DFT results

LiRhS4 (P21/c), at 600 kelvin / r²SCAN / median heat-carrier MFP 26 nm / median heat-carrier speed 3.2 km/s / thermal-conductivity-weighted median phonon lifetime 7.6 ps
BaZr(BO3)2 (R-3c), at 300 kelvin / r²SCAN / median heat-carrier MFP 4.8 nm / median heat-carrier speed 2.2 km/s / thermal-conductivity-weighted median phonon lifetime 2.3 ps
GdCu2O4 (C2/c), at 300 kelvin / r²SCAN / median heat-carrier MFP 93 nm / median heat-carrier speed 2.9 km/s / thermal-conductivity-weighted median phonon lifetime 27 ps
Al2GeSe (I-42d), at 300 kelvin / r²SCAN / median heat-carrier MFP 230 nm / median heat-carrier speed 2.9 km/s / thermal-conductivity-weighted median phonon lifetime 78 ps
K2MnTe2 (Ibam), at 300 kelvin / r²SCAN+rVV10 / median heat-carrier MFP 22 nm / median heat-carrier speed 1.4 km/s / thermal-conductivity-weighted median phonon lifetime 12 ps
MgP2 (P43212), at 300 kelvin / r²SCAN / median heat-carrier MFP 130 nm / median heat-carrier speed 3.1 km/s / thermal-conductivity-weighted median phonon lifetime 36 ps
3R-AgAlO2, at 600 kelvin / r²SCAN / median heat-carrier MFP 16 nm / median heat-carrier speed 5.2 km/s / thermal-conductivity-weighted median phonon lifetime 3.0 ps
Tl2Te3O7 (P-1), at 300 K / r²SCAN / median heat-carrier MFP 1.5 nm / median heat-carrier speed 1.2 km/s / thermal-conductivity-weighted median phonon lifetime 2.1 ps
Ca3MgFe2(CO3)6 (P-1), at 600 kelvin / r²SCAN+U / median heat-carrier MFP 6.3 nm / median heat-carrier speed 3.1 km/s / thermal-conductivity-weighted median phonon lifetime 1.9 ps
SrMg3TiN4 (Cm), at 600 kelvin / r²SCAN / median heat-carrier MFP 6.5 nm / median heat-carrier speed 3.2 km/s / thermal-conductivity-weighted median phonon lifetime 2.4 ps
Ba3Fe2O6 (I4/mmm), at 600 kelvin / r²SCAN+U / median heat-carrier MFP 16 nm / median heat-carrier speed 2.8 km/s / thermal-conductivity-weighted median phonon lifetime 4.9 ps
MnPtPaO6 (C2/c), at 600 K / r²SCAN / median heat-carrier MFP 11 nm / median heat-carrier speed 2.1 km/s / thermal-conductivity-weighted median phonon lifetime 5.0 ps
KTbS2 (R-3m), at 600 kelvin / r²SCAN+rVV10 / median heat-carrier MFP 12 nm / median heat-carrier speed 2.3 km/s / thermal-conductivity-weighted median phonon lifetime 5.2 ps
Ba2I3Br (C2/m), at 300 kelvin / r²SCAN+rVV10 / median heat-carrier MFP 28 nm / median heat-carrier speed 1.1 km/s / thermal-conductivity-weighted median phonon lifetime 21 ps
NiAlCrO4 (P4122), at 300 kelvin / r²SCAN+U / median heat-carrier MFP 270 nm / median heat-carrier speed 4.5 km/s / thermal-conductivity-weighted median phonon lifetime 45 ps
AsP3 (Pm), at 300 kelvin / r²SCAN+rVV10 / median heat-carrier MFP 19 nm / median heat-carrier speed 2.9 km/s / thermal-conductivity-weighted median phonon lifetime 6.3 ps
IrSbS (Pca21), at 300 kelvin / r²SCAN / median heat-carrier MFP 110 nm / median heat-carrier speed 2.7 km/s / thermal-conductivity-weighted median phonon lifetime 42 ps
CsCuO (Cmcm), at 300 K / r²SCAN+rVV10 / median heat-carrier MFP 6.9 nm / median heat-carrier speed 1.5 km/s / thermal-conductivity-weighted median phonon lifetime 4.7 ps
Cu2Al2TeS3 (C2), at 600 K / r²SCAN / median heat-carrier MFP 71 nm / median heat-carrier speed 2.8 km/s / thermal-conductivity-weighted median phonon lifetime 24 ps
SrAl2Si2O8 (P-3c1), at 600 kelvin / r²SCAN / median heat-carrier MFP 5.7 nm / median heat-carrier speed 3.1 km/s / thermal-conductivity-weighted median phonon lifetime 2.5 ps
MgNi3F8 (R-3m), at 300 kelvin / r²SCAN+U+rVV10 / median heat-carrier MFP 22 nm / median heat-carrier speed 3.1 km/s / thermal-conductivity-weighted median phonon lifetime 6.7 ps
CeCr(BO3)2 (R-3), at 600 K / r²SCAN+U / median heat-carrier MFP 14 nm / median heat-carrier speed 3.4 km/s / thermal-conductivity-weighted median phonon lifetime 4.3 ps
Cd5Te4S (R3m), at 300 kelvin / r²SCAN+rVV10 / median heat-carrier MFP 100 nm / median heat-carrier speed 1.6 km/s / thermal-conductivity-weighted median phonon lifetime 57 ps
BaIn2Te4 (P4/nbm), at 300 K / r²SCAN+rVV10 / median heat-carrier MFP 36 nm / median heat-carrier speed 1.4 km/s / thermal-conductivity-weighted median phonon lifetime 23 ps